Computed values

Task: estimate the r²SCAN+rVV10 result for adsorbed C2H4 on the Si0.5Ge0.5(100)-2×1 surface with singly Cl-terminated dimers (one Cl per dimer atom) (non-dissociative adsorption, θ = 0.82 nm⁻²) (remark: one random arrangement of the alloy; at best metastable, as a reacted form is lower in r2SCAN+rVV10).
Answer: shortest adsorbate-surface H(ads)···Cl(surf) contact (non-bonded) 3.01 angstrom, largest adsorption-induced change in C-H bond length 0.001 angstrom and maximum adsorption-induced C–C bond length change 0.000 angstrom

Task: estimate the B2GP-PLYP-D3(BJ)//ωB97X-D3(BJ) result for dissociative electron capture by gaseous SiH(SH) to form the SiH⁻ anion and neutral SH (remark: not checked against measurements).
Answer: thermodynamic threshold (T = 0 K) 2.61 eV

Task: estimate the r²SCAN+rVV10 result for polar orthorhombic Hf0.5Zr0.5O2 (space group Pca2_1) with 3.12% of the cations replaced by Al and 1.56% of the anions replaced by F (no applied stress, Zr16Hf15AlO63F quasirandom supercell (one configuration), homogeneous reversal via polar-spacer layer interchange) (remark: not checked against measurements; another path to the same state is lower).
Answer: transition-state energy for polarization switching, relative to the initial polar state 85.2 meV per formula unit

Task: estimate the LAK with a full core hole on r²SCAN geometries result for an O atom (of a hydroxyl; neighbours In at 2.07 Å (which has 6 O), In at 2.26 Å (6 O); H at 0.984 Å; 0.98 Å from the defect) at interstitial H (charge +1; as a hydroxyl; nearest metals Ga at 2.4 Å, In at 2.6 Å, In at 2.9 Å, In at 3.1 Å and In at 3.3 Å) in amorphous In-Ga-Zn-O (In:Ga:Zn = 10:1:1) (broadened by 1 eV, energy scale aligned to the experimental peak of ZnO) (remark: such values missed their lab check; a learned potential made the glass; includes a lasting rearrangement of the glass).
Answer: O K-edge absorption onset at a cross section of 0.25 Mb 532.86 eV, center of gravity of the O K-edge absorption from 528 to 548 eV 539.35 eV, 1st peak energy in O K-XANES (of 2 peaks) 535.8 eV and O K-edge XAS peak position (peak 2 of 2) 539.8 eV

Q: What does DFT-HSE06 give for F interstitial in amorphous InGaZnO4 (fluoride site in the -1 state, F–cation distances 2.03 Å (Zn), 2.06 Å (Zn), 2.23 Å (In), E_F at the CB edge, w.r.t. ½F2) (remark: a learned potential made the glass; not checked against measurements; one site in one model)?
A: The E_f (q = -1) is -3.54 eV.

Task: estimate the r²SCAN+rVV10 result for the reaction Si-C + CH3OH → Si-OCH3 + H-C of one molecule with one Si-C bond in amorphous SiCN:H with a hydrogen content of 39 at.% (simulation cell Si36N22C28H54) (at one 1.89 Å Si–C bond selected for a low-energy product, attacked Si coordinated by 1 H, 1 N and 2 C, leaving C by 1 H and 3 Si at 90°, 110° and 146° to that bond) (remark: this method missed its lab check on reaction energies; the glass is a bond-switching model).
Answer: overall reaction energy from the free gas molecule and guest-free glass to the product (negative if downhill) -2.24 eV

Q: What does scalar-relativistic r²SCAN give for the Na–Tl pair (neutral atoms, isolated) (best candidate found for the electronic ground state)?
A: The energy separation of the two lowest-lying electronic configurations found at an internuclear distance of 0.25 Å is 0.34 eV, the energy separation of the two lowest-lying electronic configurations found at an internuclear distance of 0.3 Å is 0.32 eV, the energy separation of the two lowest-lying electronic configurations found at an internuclear distance of 0.35 Å is 0.20 eV, the energy separation of the two lowest-lying electronic configurations found at an internuclear distance of 0.4 Å is 0.70 eV, the energy separation of the two lowest-lying electronic configurations found at an internuclear distance of 0.45 Å is 0.01 eV and the energy separation of the two lowest-lying electronic configurations found at an internuclear distance of 0.8 Å is 0.49 eV.

Q: What does one-shot HSE06 on r²SCAN+rVV10 orbitals and geometries give for a T-phase (P42/nmc) HfO2 (101) film with 5 layers of metal ions and vacuum on both sides (indexed using lattice parameters 3.6, 3.6 and 5.2 Å, applied biaxial strain of +3%, nothing adsorbed, symmetry-restricted geometry) (remark: not checked against measurements)?
A: The energy of the equally strained parent crystal relative to the unstrained bulk monoclinic (P21/c) phase is 189.0 meV per cation.

Task: estimate the DFT-PBEsol result for wurtzite AlN with Be on 4.17% of the cation sites and Hf on 4.17% of the cation sites (stress-free, one quasi-random Al44Be2Hf2N48 cell) (remark: the same calculation in r2SCAN+rVV10 missed its lab check).
Answer: high-frequency dielectric constant perpendicular to the c axis 4.71 and optical dielectric constant along the c-axis 4.97

Q: What does DFT-r2SCAN give for O vacancy with 2 added F atoms near the amorphous HfO2/amorphous In3GaZn2O8 interface (6.4 Å into the a-In3GaZn2O8 from interface 1) (remark: one site in one model; a lower structure may be missing; not checked against measurements)?
A: The E_b (positive = bound) vs. 2 isolated interstitial F atoms 5.4 Å into a-In3GaZn2O8, E_F at the VBM of a-In3GaZn2O8 is 0.01 eV, the energy gained by binding 2 separate interstitial F atoms from 5.4 Å into a-In3GaZn2O8 (positive if bound), E_F at the middle of the a-In3GaZn2O8 band gap is 1.62 eV and the binding energy relative to 2 separated F interstitials 5.4 Å deep in amorphous In3GaZn2O8 (positive for binding), with the Fermi level at the a-In3GaZn2O8 CBM is 1.62 eV.

Task: estimate the DFT-HSE06 result for interstitial H in C (Fd-3m) (charge 0, spin 1/2, about D3d symmetry, nucleus: C with 4 C at 1.48 to 1.55 Å, 1.48 Å from the atom with the most spin, mean of 6 alike).
Answer: isotropic ¹³C hyperfine coupling constant -16.3 MHz, dipolar part of the ¹³C hyperfine interaction, (A∥ − A_iso)/2 0.63 MHz, N↑ − N↓ in the atom's Voronoi cell -0.005 electrons, spin-up minus spin-down s occupation in the atom's PAW sphere -0.003 electrons and atomic p spin population ρ_p (PAW sphere) -0.011 electrons

Q: What does CCSD(T)//ωB97X-D3(BJ) give for the protonolysis reaction Ir(CH2CHCH2)(CO)3(g) + HCl(g) → IrCl(CO)3(g) + CH3CHCH2(g) (remark: the same calculation in ωB97M-V missed its lab check on transition metals' reaction enthalpies)?
A: The ΔH_rxn at 298 K is -48.4 kJ/mol.

Q: What does scalar-relativistic ωB97M-V give for the Co–Kr pair (neutral atoms, isolated) (lowest-energy electronic solution found, classical scattering integral over the repulsive part of the pair potential, energy as E_CM) (remark: not checked against measurements)?
A: The MTCS at 100 eV is 3.77 Å², the MTCS at 300 eV is 2.36 Å², the MTCS at 1000 eV is 1.31 Å² and the MTCS at 3000 eV is 0.663 Å².

Task: estimate the rev-vdW-DF2 result for solid Ni(C7H14NS2)2 (C7H14NS2 has SMILES CCCCN(CC)C(=S)[S-]) (molecular solid, P21/c, 2 f.u. per primitive cell) (remark: this method missed its lab check on differences between like compounds; melting and decomposition are ignored; this method overstates metal-organics' vapor pressures, on average over tenfold; a very soft mode may overstate the entropy and pressure; this functional's sublimation energies depend on the pseudopotentials).
Answer: log₁₀(P_sat/Pa) at 25 °C -12.3, log₁₀(P_sat/Pa) at 200 °C 0.0, log₁₀(P_sat/Pa) at 250 °C 2.0, log₁₀(P_sat/Pa) at 300 °C 3.6 and T_sub at a vapor pressure of 1 Torr 527 K

Task: estimate the ωB97M-V/SMD//B3LYP-D4 result for the Si-O hydrolysis step in acidic wet etching of SiO2 (modeled by the Si(OH)3-OSiH3 cluster) with aqueous H3O⁺ (3 extra explicit H2O, [etchant] = 1 M, associative alternative to the lowest pathway found) (remark: this method missed its lab check; probably too high, as the hydronium must stay beside the bond).
Answer: ΔG‡ at 25 °C (maximum rise in G from the reactants or any prior minimum) 90.7 kJ/mol

Q: What does r²SCAN+rVV10 on r²SCAN geometries give for the recoil ejection of SH from the surface of Ge(100)-(2×1), with one SH and one H on each dimer, and every SH on the same side of the row (SH launched as a whole along the outward normal, its S having 1 bond to surface Ge and lying 0.23 Å below the outermost atom, 1.28 nm² surface cell, T = 0 K) (remark: the same calculation in r2SCAN missed its lab check on differences between elements' cohesive energies)?
A: The rigid separation energy of neutral SH from the surface (no atoms relaxed) is 3.10 eV.